HSE06+D3 gives NbOI<sub>2</sub> (#12) an average distance from Nb to its 2 nearest neighbors of 1.923 Å. r2SCAN+D3(BJ) gives NbOI<sub>3</sub> (#12) an average distance from Nb to its 2 nearest neighbors of 1.934 Å.